Crystal; Space group; Functional; Remark; Mixing energy relative to Au2Cu and Au2Mn in the I4/mmm structure [meV per atom]
Au8MnCu3; C2/m; HISS; doubtful: the cell and its end members may not have kept one structure; 10.52